Computed values

At the PET-OMAD-S (machine-learned potential) level, the (100) facet of monoclinic TeSe (No. 5) (film 22.3 angstroms in thickness) shows a surface energy of 0.50 J/m2.

At the DFT (PBEsol) level, the (10-10) facet of NiAs-type SnCu (No. 194) (film 3.6 angstroms in thickness) shows a surface energy of 0.81 J/m2.

At the PBE+D3(BJ) level, trigonal SnSSe (No. 164) shows a lattice constant a of 3.754 Å and a lattice constant c of 11.81 Å. Measurements on it find a = 3.716 Å (CdI2 type (C6)).

At the r2SCAN+rVV10 level, trigonal TaMoS2Se2 (No. 156) (remark: doubtful) shows a density of states within about 0.4 eV of the Fermi level of 0.340 states/eV per atom.